## AgGeF3 [P3]
r2SCAN+rVV10 results
crystallographic density D_x: 5.64 g/cm^3
decomposition energy (negative if stable): 41 meV/atom
atomization energy per atom: 3.92 eV atom⁻¹
total DOS at the Fermi energy: 0.05 per eV per atom